{"compound": "AlTa₃C₂ MAX phase", "method": "r²SCAN+rVV10", "work of adhesion to Ru(0001) by r2SCAN+rVV10 [J/m²]": 6.04, "wetting ratio with Ru(0001) by r2SCAN+rVV10": 0.937}
{"compound": "tetragonal Ni₆WNb", "space_group": "P4/mmm", "system": "partner: Ru(0001)", "method": "r²SCAN+rVV10", "work of adhesion to Ru(0001) by r2SCAN+rVV10 [J/m²]": 5.67}